compound & space group & system & method & remark & result \\
\hline
bare Ru(0001) & - & band of the C-H stretch of CH3 bonded to N (the 5th highest in wavenumber of 5 such; one mode per cell) at the reacting site after the step Hf(NMe2)4 → Hf(NMe2)3* + NMe2*, 1.0 nm² cell & PBEsol & such values missed their lab check in r2SCAN+rVV10; the product may have lower forms & harmonic wavenumber 2638 cm-1 \\
amorphous InGaZnO$_4$ generated with a cooling rate of 270 K/ps & - & O atom (bonded to 1 In and 2 Ga; 3.10 Å from the defect) at an O vacancy (charge +2; the missing O was bonded to 1 In and 2 Ga; nearest metals Ga at 1.6 Å, Ga at 2.1 Å, In at 2.3 Å, In at 3.3 Å and Zn at 3.6 Å) & r2SCAN & not checked against measurements; a learned potential made the glass; includes a lasting rearrangement of the glass; without the cell's charged background, about 0.2 eV higher per unit of positive charge; with the core hole its sign may differ & initial-state O 1s binding-energy shift (relative to its element's mean in the defect-free film) 0.45 eV; initial-state O 1s binding-energy shift (relative to the same atom without the defect) 0.12 eV \\
otherwise H-terminated Ge(110) & - & band of the antisymmetric deformation of SiH3 bonded to Ge (2 modes per cell) at the reacting site before the step SiH3* → SiH* + H2(g) (at two bonded surface atoms (Ge-SiH3 and Ge-H)), 1.4 nm² cell & r2SCAN+rVV10 & not checked against measurements; this method's intensities are noisy on Si and Ge, and weak ones by twofold or more & infrared intensity (per cell, field normal to the surface) 5.2 km/mol \\
C (carbon) & Fd-3m & interstitial Ar atom (Ar$_\text{i}$), with the pure elements as reservoirs & rev-vdW-DF2 with HSE06 band edges & a lower state may be missing; not checked against measurements & formation energy with Fermi level in mid gap 26.63 eV; most stable charge with Fermi level in mid gap 0.00 e \\
Sr-substituted polar orthorhombic Hf$_{0.5}$Zr$_{0.5}$O$_2$ with Sr on 6.25% of cation sites and 3.12% of the O sites vacant to compensate it & - & (001) film at -2% biaxial strain, one quasi-random Hf15Zr15Sr2O62 cell & r2SCAN+rVV10 & - & mean Bader charge of Sr 1.59 e; mean Bader charge of Hf 2.71 e; mean Bader charge of Zr 2.67 e; mean Bader charge of O -1.35 e \\
α-quartz silicon(IV) oxide & P3$_2$21 & F–Sn defect pair (FO–SnSi), charge 0, spin 1/2, about C1 symmetry, nucleus: Sn with 3 O at 1.93 to 1.97 Å, part of the defect and with the most spin & PBEsol on HSE06 geometries & - & net spin on the atom (in its Voronoi cell) 0.457 electrons \\
the gas-phase ligand exchange MoI4 + AlH(CH3)2 → MoHI3 + Al(CH3)2I & - & - & PW6B95-D3(BJ)//ωB97X-D3(BJ) & not checked against measurements & reaction enthalpy at 298 K -22.4 kJ/mol \\
amorphous In-Zn mixed oxide with a molar In-to-Zn ratio of 1:1 & - & In atom (neighbours O at 2.10, 2.12, 2.13, 2.31 and 2.41 Å; H at 1.82 Å; nearest metal Zn at 3.11 Å; 1.82 Å from the defect) at interstitial H (charge -1; as H on metal; nearest metals In at 1.8 Å, In at 2.0 Å, In at 2.9 Å, In at 2.9 Å and In at 3.0 Å) & LAK on r2SCAN geometries & such values missed their lab check, which had only other elements; a learned potential made the glass; usually not the lowest form at this charge & quadrupole coupling C_Q of ¹¹⁵In 329 MHz; field-gradient asymmetry η 0.50 \\
Si$_{0.5}$Ge$_{0.5}$(100)-(2×1) with one Cl per dimer atom & - & etch step (*Si)2GeCl2 + Cl(g) → (*Si)GeCl3 + *Si• (Cl• breaking the Ge-Si back bond, from the Ge side; once the site has reacted with 1 Cl2), at a site where one Ge atom starts bonded to Cl at 2.14, Cl at 2.24, Si at 2.37, Si at 2.46 Å, 1.22 nm² cell & RPBE//r2SCAN+rVV10 & not checked against measurements; includes the strain of a crowded layer; one random arrangement of the alloy; the path was followed in a higher electronic state; without the halogen atom's spin-orbit coupling & reaction energy (from the separated reactants to the product) -1.37 eV \\
the gas-phase dissociative electron attachment e⁻ + CoBr(CO) → Co(CO)⁻ + Br & - & - & r2SCAN-D4//ωB97X-D3(BJ) & not checked against measurements & thermochemical threshold energy at 0 K 3.13 eV \\
mono-H-terminated Si(111), one H per top-layer Si & - & etch step (*Si)3SiH + HCl(g) → (*Si)3SiCl + H2(g) (HCl replacing H), 1.15 nm² cell & transition-state theory on r2SCAN+rVV10 & this method missed its lab check on barriers & log10 of the rate of crossing the barrier in s⁻¹ (from the gas at 1 Torr, per free site, 25 °C) -17.1; log10 of the rate of crossing the barrier in s⁻¹ (from the gas at 1 Torr, per free site, 250 °C) -8.4; log10 of the rate of crossing the barrier in s⁻¹ (from the gas at 1 Torr, per free site, 600 °C) -3.6; log10 of the rate constant of crossing the barrier in s⁻¹ (from the adsorbed state, 25 °C) -9.8 \\
monoclinic HfO2 & P21/c & F on O's site next to a vacancy of O, charge 0, spin 1/2, on the O site with 4 Hf at a mean 2.20 Å and the O site with 3 Hf at a mean 2.08 Å, about C1 symmetry, nucleus: Hf with 5 O at 2.09 to 2.22 Å and 1 F at 2.21 Å, with the most spin & HSE06 & hardly checked against measurements for such a metal; the orbital term is left out, and may be large; the isotropic part lacks core polarization & isotropic ¹⁷⁷Hf hyperfine coupling a -13.2 MHz; axial ¹⁷⁷Hf hyperfine coupling b (A∥ = a + 2b) 8.25 MHz \\
IrCl3 adsorbed on Ir(111) & - & - & RPBE//rev-vdW-DF2 & the same calculation in rev-vdW-DF2 missed its lab check & adsorption energy (negative if bound) -3.06 eV; formation energy (against Ir(s), HCl(g) and H2(g)) -0.22 eV \\
amorphous indium gallium zinc oxide with an atomic ratio of In:Ga:Zn = 2:1:1 & - & Zn atom (neighbours O at 1.91, 1.95 and 2.02 Å; H at 1.72 Å; nearest metal Zn at 2.98 Å; 1.72 Å from the defect) at an O vacancy holding two H (charge +2; as one H on metal and a hydroxyl; the missing O was bonded to 1 In, 1 Ga and 2 Zn; nearest metals In at 1.8 Å, Zn at 2.0 Å, Zn at 2.2 Å, Ga at 2.4 Å and Zn at 3.6 Å) & LAK on r2SCAN geometries & such values missed their lab check; a learned potential made the glass & quadrupole coupling C_Q of ⁶⁷Zn -26.8 MHz; field-gradient asymmetry η 0.74 \\
a-SiCN:H with 21 at.% H (modeled as Si$_{46}$N$_{32}$C$_{26}$H$_{28}$) & - & reaction Si-C + H2O → Si-OH + H-C of one molecule with one Si-C bond, at one 1.92 Å bond picked for a low transition state, with the attacked Si bonded to 1 H, 1 N and 2 C, and the leaving C to 1 H and 3 Si at angles of 97°, 112° and 133° to the bond & transition-state theory on r2SCAN+rVV10 & not checked against measurements; the glass is a bond-switching model; other bonds change too; this glass's gap and easiest reactions may be those of defects; no tunnelling or back reaction & log10 of the rate constant in s⁻¹ (once the molecule is beside the bond, 400 °C) 7.3; log10 of the rate per bond in s⁻¹ (in equilibrium with the gas at 1 bar, 400 °C) 2.9; log10 of the rate constant in s⁻¹ (once the molecule is beside the bond, 900 °C) 9.5; log10 of the rate per bond in s⁻¹ (in equilibrium with the gas at 1 bar, 900 °C) 3.5 \\
the gas-phase ion-pair formation e⁻ + MoHF3 → MoHF2⁺ + F⁻ + e⁻ & - & - & CCSD(T)//ωB97X-D3(BJ) & not checked against measurements & thermochemical threshold energy at 0 K 10.83 eV \\